First-principles data

formula, case, theory, remark, average bond length for the stretching mode [angstrom]
α-cristobalite SiO2(101) with 4.9 single silanols per nm², "band of the Si-O stretch of OH bonded to Ru and Si (one mode per cell) at the reacting site after the step O-H* + Ru(EtCp)(dmpd) → O-Ru(EtCp)* + Hdmpd (dmpd = 2,4-dimethylpentadienyl), 1.6 nm² cell", rev-vdW-DF2, the product may have lower forms, 1.675